* film of tetragonal TaMoN(001) on tetragonal thallium indium diselenide (211): r2SCAN+rVV10 (remark: this method failed a lab check: work of separation) W_sep 0.986 J m⁻²
* Cmc21 Bi2GeO5(100) on P63mc MgTe(11-20): r2SCAN+rVV10 W_sep 1.18 J m⁻², minimum interfacial distance 2.01 Å, dipole potential step across the interface -1.71 eV
* film of cubic lanthanum(111) on hexagonal niobium disilicide (10-10), fit 3: r2SCAN+rVV10 W_sep 3.13 J m⁻², minimum interfacial distance 2.83 Å, V_CPD -1.06 eV
* film of zinc-blende silver iodide (110) on hexagonal InGaO3(10-12): r2SCAN+rVV10 W_sep 0.428 J m⁻², minimum interfacial distance 2.21 Å, dipole potential step across the interface -0.343 eV
* film of 3C-Ag(110) on orthorhombic magnesium silicon nitride (010): r2SCAN+rVV10 (remark: this method failed a lab check: work of separation) W_sep 0.959 J m⁻²
* film of cubic zinc selenide (110) on sillenite-type bismuth silicon oxide (110): r2SCAN+rVV10 W_sep 0.483 J m⁻², minimum interfacial distance 1.92 Å, dipole potential step across the interface 0.812 eV
* palladium(111)–hafnium silicate (100) (zircon structure) interface: r2SCAN+rVV10 (remark: this method failed a lab check: a work of adhesion's change between two substrates) W_sep 1.01 J m⁻², W_ad (capped at 2γ_metal) 1.01 J m⁻², wetting angle 118 °
* P63/m Nb3S4(10-10) on Fd-3m YPt2(110): r2SCAN+rVV10 W_sep 1.90 J m⁻², minimum interfacial distance 2.40 Å, V_CPD -0.513 eV
* film of corundum-type chromia(01-12) on hexagonal zinc oxide (10-10): r2SCAN+rVV10 W_sep 1.30 J m⁻², minimum interfacial distance 1.96 Å, dipole potential step across the interface -0.418 eV
* Pm-3m Na3OCl(110) on P-3m1 TiS2(0001): r2SCAN+rVV10 W_sep 0.557 J m⁻², minimum interfacial distance 2.64 Å, dipole potential step across the interface -2.90 eV
* P4/mmm TiAlN2(001) [rock salt (100)] on Cmce Ga(001), fit 2: r2SCAN+rVV10 W_sep 1.61 J m⁻², minimum interfacial distance 2.32 Å, V_CPD -2.59 eV
* film of hcp erbium(10-11) on hexagonal SrCuAs(0001), fit 2: r2SCAN+rVV10 (remark: this method failed a lab check: work of separation) W_sep 0.695 J m⁻²
* film of tetragonal Nb4N5(100) on monoclinic bismuth diselenide (10-1): r2SCAN+rVV10 (remark: this method failed a lab check: work of separation) W_sep 2.05 J m⁻²
* film of marcasite-type nickel diantimonide (010) on hexagonal tantalum diboride (10-11): r2SCAN+rVV10 W_sep 1.26 J m⁻², minimum interfacial distance 2.17 Å, V_CPD 0.246 eV
* film of triclinic In4Sn3O12(001) on rhombohedral NaHoS2(0001): r2SCAN+rVV10 W_sep 0.764 J m⁻², minimum interfacial distance 2.13 Å, dipole potential step across the interface 2.54 eV
* film of 3C-Ag(111) on tetragonal Nb5Ge3(101): r2SCAN+rVV10 W_sep 2.35 J m⁻², minimum interfacial distance 2.68 Å, V_CPD 0.495 eV
* P4/mmm TiAlN2(001) [rock salt (100)] on Pnma BaI2(100): r2SCAN+rVV10 (remark: this method failed a lab check: work of separation) W_sep 0.448 J m⁻²
* R-3m LiCoO2(0001) on Pca21 HfO2(110), fit 2: r2SCAN+rVV10 W_sep 1.81 J m⁻², minimum interfacial distance 1.75 Å, dipole potential step across the interface -1.63 eV
* film of hexagonal AuSn(10-11) on tetragonal TaMoN(001): r2SCAN+rVV10 W_sep 1.68 J m⁻², minimum interfacial distance 2.90 Å, V_CPD 1.62 eV
* film of hexagonal magnesium(0001) on hexagonal SrAs(10-10): r2SCAN+rVV10 (remark: this method failed a lab check: work of separation) W_sep 1.05 J m⁻²
* film of α-V3S(110) on D03 LaMg3(111): r2SCAN+rVV10 W_sep 2.20 J m⁻², minimum interfacial distance 2.49 Å, V_CPD 0.569 eV
* Fm-3m MnSe(100) on F-43m GaAs(100): r2SCAN+rVV10 W_sep 1.12 J m⁻², minimum interfacial distance 2.65 Å, dipole potential step across the interface -0.474 eV
* film of tetragonal diiron boride (101) on tetragonal AlGaAs2(100) [zincblende (110)]: r2SCAN+rVV10 (remark: this method failed a lab check: work of separation) W_sep 1.94 J m⁻²
* film of cubic hafnium oxide (111) on rhombohedral Ca2PI(0001): r2SCAN+rVV10 W_sep 0.214 J m⁻², minimum interfacial distance 3.07 Å, dipole potential step across the interface 0.452 eV
* film of B3 aluminum antimonide (100) on cubic silver bromide (100): r2SCAN+rVV10 W_sep 0.904 J m⁻², minimum interfacial distance 2.34 Å, dipole potential step across the interface -0.0165 eV
* Fm-3m TiC(100) on Pm-3m Ba3SnO(110): r2SCAN+rVV10 W_sep 0.903 J m⁻², minimum interfacial distance 2.88 Å, V_CPD 2.82 eV
* Cu3Au(111) on YOF(0001) (rhombohedral oxyfluoride structure): r2SCAN+rVV10 (remark: this method failed a lab check: a work of adhesion's change between two substrates) W_sep 0.430 J m⁻², W_ad (capped at 2γ_metal) 0.429 J m⁻², wetting angle 137 °
* film of NaCl-type indium monotelluride (111) on rhombohedral SrSn2As2(0001): r2SCAN+rVV10 W_sep 0.763 J m⁻², minimum interfacial distance 3.20 Å, V_CPD 0.325 eV
* film of t-HfO2(101) on hexagonal CaIn2P2(0001): r2SCAN+rVV10 W_sep 0.969 J m⁻², minimum interfacial distance 2.16 Å, dipole potential step across the interface -0.545 eV
* Fm-3m Ac(111) on P63/mmc WS2(0001): r2SCAN+rVV10 (remark: this method failed a lab check: work of separation) W_sep 1.10 J m⁻²
* film of tetragonal tin(110) on hexagonal Hf5Ge3(10-10): r2SCAN+rVV10 W_sep 2.72 J m⁻², minimum interfacial distance 2.71 Å, V_CPD 0.791 eV
* film of rhombohedral arsenic(0001) on titanium disilicide (010) [Fddd]: r2SCAN+rVV10 W_sep 0.865 J m⁻², minimum interfacial distance 2.57 Å, V_CPD -0.0523 eV